DFT results

With transition-state theory on rev-vdW-DF2//r2SCAN+rVV10, we obtain for phenol adsorbed on bare Mo(110) (1.12 nm² cell, gas at 10 Pa) (remark: this method missed its lab check on desorption) a log10 of the equilibrium fractional coverage by the intact molecule, ignoring reactions (250 °C) of 0.0.
With transition-state theory on r2SCAN+rVV10, we obtain for tetrakis(dimethylamido)hafnium adsorbed on a full inhibitor layer of (dimethylamino)trimethylsilane (bound by SiMe3(NMe2) → SiC5H14N* + ½ H2; 1.9 per nm²) on bare ruthenium(0001) (1.57 nm² surface unit cell, gas-phase pressure of 10 Pa) (remark: not checked against measurements; with estimated vibrations) a log10 of the equilibrium fractional coverage by the intact molecule, ignoring reactions (250 °C) of -9.3.
With transition-state theory on r2SCAN+rVV10, we obtain for MoF6 adsorbed on TiN (100), bare (1.16 nm² surface unit cell, gas-phase pressure of 10 Pa) (remark: not checked against measurements; a structure isn't fully relaxed) a log10 of the equilibrium fractional coverage by the intact molecule, ignoring reactions (250 °C) of 0.0.
Calculations on (dimethylamino)trimethylsilane adsorbed on H-terminated Si$_{0.5}$Ge$_{0.5}$(100)-(2×1) (one H per dimer atom) (1.22 nm² surface unit cell, gas-phase pressure of 10 Pa) with transition-state theory on rev-vdW-DF2//r2SCAN+rVV10 (remark: not checked against measurements; one random arrangement of the alloy) yield a log10 of the equilibrium fractional coverage by the intact molecule, ignoring reactions (250 °C) of -9.1.
With transition-state theory on optB88-vdW//r2SCAN+rVV10, we obtain for (cyclopentadienyl)tris(dimethylamido)hafnium adsorbed on a full inhibitor layer of trichloro(propyl)silane (bound by Si(nPr)Cl3 + H* → SiC3H7Cl2* + HCl; 2.5 per nm²), less one molecule per cell, on amorphous HfO$_{2}$ with 6.7 OH/nm² (1.19 nm² surface unit cell, gas-phase pressure of 10 Pa) (remark: not checked against measurements; one patch of a glass that a learned potential made; with estimated vibrations) a log10 of the equilibrium fractional coverage by the intact molecule, ignoring reactions (250 °C) of -2.5.
Calculations on bis(cyclopentadienyl)ruthenium adsorbed on a full inhibitor layer of butanal (bound by butanal → C4H8O*; 0.9 per nm²) on amorphous Si$_{3}$N$_{4}$ film surface with NH$_{2}$ and NH site densities of 4.3 and 4.3 nm⁻², respectively (1.16 nm² surface unit cell, gas-phase pressure of 10 Pa) with transition-state theory on r2SCAN+rVV10 (remark: not checked against measurements; one patch of a glass that a learned potential made; the slab has a lower form; with estimated vibrations) yield a log10 of the equilibrium fractional coverage by the intact molecule, ignoring reactions (250 °C) of -4.3.
Calculations on tricarbonyl(trimethylenemethane)ruthenium adsorbed on a full inhibitor layer of butylphosphonic acid (bound by BuPO3H2 + OH* → PC4H10O3* + H2O; 4.5 per nm²), less one molecule per cell, on hydroxylated ($\bar{1}$11) surface of monoclinic ZrO$_{2}$, with 4.5 bridging OH groups per nm² (1.33 nm² surface unit cell, gas-phase pressure of 10 Pa) with transition-state theory on r2SCAN+rVV10 (remark: not checked against measurements; the reference layer relaxed to a lower form; with estimated vibrations) yield a log10 of the equilibrium fractional coverage by the intact molecule, ignoring reactions (250 °C) of -8.8.
With transition-state theory on rev-vdW-DF2//r2SCAN+rVV10, we obtain for MoCl5 adsorbed on a full inhibitor layer of acetylacetone (enol) (bound by Hacac → C5H7O2* + ½ H2; 2.7 per nm²) on bare tungsten(110) (1.48 nm² surface unit cell, gas-phase pressure of 10 Pa) (remark: not checked against measurements; the inhibitors move aside, over an unknown barrier; with estimated vibrations) a log10 of the equilibrium fractional coverage by the intact molecule, ignoring reactions (400 °C) of -6.3.
Calculations on butanethiol adsorbed on amorphous InGaZnO4 with 6.9 OH per nm² (1.16 nm² cell, gas at 10 Pa) with transition-state theory on ωB97M-V//r2SCAN+rVV10 (remark: not checked against measurements; one patch of a glass that a learned potential made; the slab has a lower form) yield a log10 of the equilibrium fractional coverage by the intact molecule, ignoring reactions (250 °C) of -5.6.
Calculations on Si2Cl6 adsorbed on amorphous SiO$_{2}$ with 4.1 OH/nm² (1.45 nm² surface unit cell, gas-phase pressure of 10 Pa) with transition-state theory on r2SCAN+rVV10 (remark: not checked against measurements; one patch of a glass that a learned potential made; the slab has a lower form) yield a log10 of the equilibrium fractional coverage by the intact molecule, ignoring reactions (250 °C) of -6.5.
With transition-state theory on r2SCAN+rVV10, we obtain for bis(ethylcyclopentadienyl)ruthenium adsorbed on a full inhibitor layer of bis(dimethylamino)dimethylsilane (bound by SiMe2(NMe2)2 + 2 H* → SiC4H13N* + C2H7N; 2.0 per nm²) on amorphous WO$_{3}$, OH coverage 4.1 nm⁻² (native WOx model) (1.46 nm² surface unit cell, gas-phase pressure of 10 Pa) (remark: not checked against measurements; one patch of a glass that a learned potential made; with estimated vibrations) a log10 of the equilibrium fractional coverage by the intact molecule, ignoring reactions (250 °C) of -7.3.
With transition-state theory on r2SCAN+rVV10, we obtain for HfCl4 adsorbed on a full inhibitor layer of butylphosphonic acid (bound by BuPO3H2 → PC4H10O3* + H*; 3.8 per nm²), less one molecule per cell, on pristine C54-TiSi$_{2}$(001) (1.57 nm² surface unit cell, gas-phase pressure of 10 Pa) (remark: not checked against measurements; the slab has a lower form; with estimated vibrations) a log10 of the equilibrium fractional coverage by the intact molecule, ignoring reactions (250 °C) of 0.0.
With transition-state theory on HSE06-D3(BJ)//r2SCAN+rVV10, we obtain for MoCl5 adsorbed on a full inhibitor layer of ethanol (bound by EtOH + OH* → C2H5O* + H2O; 5.6 per nm²), less one molecule per cell, on Cu$_{2}$O(100) with 5.6 bridging OH/nm² (model of native copper oxide) (1.43 nm² surface unit cell, gas-phase pressure of 10 Pa) (remark: not checked against measurements; with estimated vibrations) a log10 of the equilibrium fractional coverage by the intact molecule, ignoring reactions (400 °C) of -0.5.
With transition-state theory on HSE06-D3(BJ)//r2SCAN+rVV10, we obtain for tricarbonyl(trimethylenemethane)ruthenium adsorbed on a full inhibitor layer of butanethiol (bound by BuSH + OH* → C4H9S* + H2O; 2.7 per nm²), less one molecule per cell, on amorphous TiO2 with 4.1 OH per nm² (1.46 nm² cell, gas at 10 Pa) (remark: not checked against measurements; one patch of a glass that a learned potential made; with estimated vibrations) a log10 of the equilibrium fractional coverage by the intact molecule, ignoring reactions (250 °C) of -7.8.
With transition-state theory on optB88-vdW//r2SCAN+rVV10, we obtain for Mo(CO)6 adsorbed on a full inhibitor layer of 1-octanethiol (bound by OctSH + OH* → C8H17S* + H2O; 4.5 per nm²), less one molecule per cell, on amorphous Al2O3 with 7.2 OH per nm² (1.11 nm² cell, gas at 10 Pa) (remark: not checked against measurements; one patch of a glass that a learned potential made; the slab has a lower form; with estimated vibrations) a log10 of the equilibrium fractional coverage by the intact molecule, ignoring reactions (250 °C) of -7.5.
With transition-state theory on r2SCAN+rVV10, we obtain for MoCl5 adsorbed on a full inhibitor layer of (dimethylamino)trimethylsilane (bound by SiMe3(NMe2) + H* → SiC3H9* + C2H7N; 2.5 per nm²) on amorphous Si$_{2}$N$_{2}$O (1.7 NH$_{2}$/nm², 3.4 OH/nm², 3.4 NH/nm²) (1.18 nm² surface unit cell, gas-phase pressure of 10 Pa) (remark: not checked against measurements; one patch of a glass that a learned potential made; the slab has a lower form; with estimated vibrations) a log10 of the equilibrium fractional coverage by the intact molecule, ignoring reactions (400 °C) of -9.2.
Calculations on bis(ethylcyclopentadienyl)ruthenium adsorbed on a full inhibitor layer of (dimethylamino)trimethylsilane (bound by SiMe3(NMe2) + H* → SiC3H9* + C2H7N; 3.9 per nm²) on amorphous Ta$_{2}$O$_{5}$ with 4.7 OH/nm² (1.27 nm² surface unit cell, gas-phase pressure of 10 Pa) with transition-state theory on ωB97M-V//r2SCAN+rVV10 (remark: not checked against measurements; crowded by its periodic images; one patch of a glass that a learned potential made; the slab has a lower form; with estimated vibrations) yield a log10 of the equilibrium fractional coverage by the intact molecule, ignoring reactions (250 °C) of -6.4.
Calculations on (cyclopentadienyl)trimethoxohafnium adsorbed on AlN(0001) with θ(NH$_{2}$) = 0.75 and θ(NH$_{3}$) = 0.25 per top-layer Al atom (1.00 nm² surface unit cell, gas-phase pressure of 10 Pa) with transition-state theory on HSE06-D3(BJ)//r2SCAN+rVV10 (remark: not checked against measurements; the polar slab has an unscreened field) yield a log10 of the equilibrium fractional coverage by the intact molecule, ignoring reactions (250 °C) of -9.7.
Calculations on MoO2Cl2 adsorbed on a full inhibitor layer of aniline (bound by aniline → C6H6N* + ½ H2; 2.0 per nm²), less one molecule per cell, on bare cobalt(0001) (1.47 nm² surface unit cell, gas-phase pressure of 10 Pa) with transition-state theory on rev-vdW-DF2//r2SCAN+rVV10 (remark: not checked against measurements; with estimated vibrations) yield a log10 of the equilibrium fractional coverage by the intact molecule, ignoring reactions (400 °C) of 0.0.
Calculations on tetraisopropoxohafnium adsorbed on a full inhibitor layer of acetylacetone (enol) (bound by Hacac → C5H7O2* + ½ H2; 2.7 per nm²), less one molecule per cell, on bare Cu(111) (1.48 nm² cell, gas at 10 Pa) with transition-state theory on r2SCAN+rVV10 (remark: not checked against measurements; with estimated vibrations) yield a log10 of the equilibrium fractional coverage by the intact molecule, ignoring reactions (250 °C) of -6.3.